{"formula": "Na2HgBr2Cl2", "sg": "Cmmm", "xc": "r²SCAN", "mean distance from Cl to its 4 nearest neighbours [Å]": 2.802}
{"formula": "Na2LiInBrCl5", "sg": "P1", "xc": "r²SCAN", "mean distance from Cl to its 4 nearest neighbours [Å]": 2.692}